Calculated properties

At the DFT (PBEsol) level, tetragonal VNiRh4Ga2 (P4/mmm, No. 123) shows a calculated energy band gap of 0.00 eV. According to r2SCAN meta-GGA, orthorhombic Mn2CoGa (Cmcm, No. 63) has a volumetric mass density of 7.58 g/cm^3, a ΔE vs. competing phases of -48 meV per atom, an atomisation energy per atom of 3.78 eV/atom and a DOS at the Fermi level of 0.40 per eV per atom. According to DFT (PBEsol), AcCoNi4 (Cmmm) has a net magnetic moment μ of 0.45 Bohr magnetons per atom. At the HSE06 hybrid DFT level, Mg4CoFe10O20 (I41/a) shows a formation enthalpy of -1.98 eV/atom.